Computed values

When the aqueous conversion of [In(C5H7O2)(OH)(H2O)3]⁺ (octahedral, singlet, ligand bound by 2 carbonyl O) to [In(C5H7O2)(OH)(H2O)4]⁺ (capped trigonal prismatic, singlet, ligand bound by 2 carbonyl O) (balanced by liquid water; ligand, in any protonation state: acetylacetonate) is calculated with ωB97M-V/SMD//B3LYP-D4 with 12 explicit outer waters and a learned potential's vibrations (remark: not checked against measurements; unsure by about 10 kJ/mol), the standard Gibbs energy change at 25 °C is 22.0 kJ/mol.

We ran DFT-r2SCAN on Ni₂AuSn₄ [R-3m] (r2SCAN-relaxed structure) and found that its ballistic conductance per area (across the (0001) plane) is 0.424 ×10¹⁵ S/m², its ballistic conductance per area (across the (10-10) plane) is 0.673 ×10¹⁵ S/m², its ballistic conductance per area (across the (11-20) plane) is 0.650 ×10¹⁵ S/m² and its ballistic conductance per area (across the (10-11) plane) is 0.671 ×10¹⁵ S/m².

When the reaction O-GaMe2* + O → O-GaMe(CH2)* + OH (hydrogen abstraction by a radical; following O-H* + GaMe3 → O-GaMe2* + CH4; the grafted Ga is bonded to one O and one OH of the surface) on hydroxylated β-Ga2O3(010), with 5.8 terminal OH and 5.8 bridging OH per nm² (1.37 nm² cell) is calculated with RPBE//r2SCAN+rVV10 (remark: not checked against measurements; a spin crossing wasn't calculated), the activation barrier (from the adsorbed state) is 0.16 eV and the transition-state energy (relative to the separated reactants) is -0.14 eV.

We ran DLPNO-CCSD(T)/CBS//B3LYP-D4 plus ωB97M-V/SMD solvation on the aqueous cleavage of the Si-H bond of SiH3-H by OH⁻ (3 further explicit waters, etchant at 1 mol/L, associative path) (remark: this method missed its lab check) and found that its Gibbs energy barrier at 25 °C (largest rise from the reactants or any minimum reached first) is 73.6 kJ/mol and its log10 of the Eyring rate per bond in s⁻¹ (25 °C, 1 mol/L of etchant) is -0.1.

When N atoms randomly occupying interstitial sites in Rh [Fm-3m] (12.0 defects per 100 lattice sites) is calculated with DFT-PBEsol, the shortest distance from N to the nearest N is 2.71 Å, the shortest distance from N to the nearest Rh is 1.87 Å and the shortest distance from Rh to the nearest Rh is 2.53 Å.

We ran HSE06 on r2SCAN+rVV10 geometries on wurtzite AlN with Zn on 8.33% of the cation sites and Zr on 8.33% of the cation sites (stress-free, one quasi-random Al40Zn4Zr4N48 cell) (remark: this method missed its lab check) and found that its calculated band gap (counting any defect levels) is 3.53 eV.

We ran ωB97X-D3(BJ) on gaseous NI2⁻ (triplet, in loosely held pieces, anion of: nitrogen diiodide) and found that its shortest N-I distance is 1.979 Å and its I-N-I angle is 0 degrees.

We ran DFT-r2SCAN on a Zn atom (bonded to 4 O; 3.93 Å from the defect) at an O vacancy holding one H (charge +1; as H on metal; the missing O was bonded to 4 In; nearest metals In at 1.9 Å, In at 2.3 Å, In at 2.3 Å, In at 2.4 Å and In at 3.8 Å) in amorphous indium gallium zinc oxide with an atomic ratio of In:Ga:Zn = 5:1:6 (remark: not checked against measurements; a learned potential made the glass; without the cell's charged background, about 0.2 eV higher per unit of positive charge; with the core hole its sign may differ) and found that its initial-state Zn 1s binding-energy shift (relative to its element's mean in the defect-free film) is 0.09 eV and its initial-state Zn 1s binding-energy shift (relative to the same atom without the defect) is 0.17 eV.